First-principles data

[HgBr(H2O)4]+ in water, distorted square pyramid, spin multiplicity 1 by B3LYP-D4/C-PCM with no outer waters -> Hg-Br distance 2.497 angstrom, shortest Hg–O(aqua) bond length 2.297 angstrom, longest Hg–O(H2O) bond 2.593 angstrom